1. BaIrPtGa2 [P4/nmm], (100) surface, 8.7 Å slab: r²SCAN N(E) within ~0.2 eV of E_F 0.423 states/eV per atom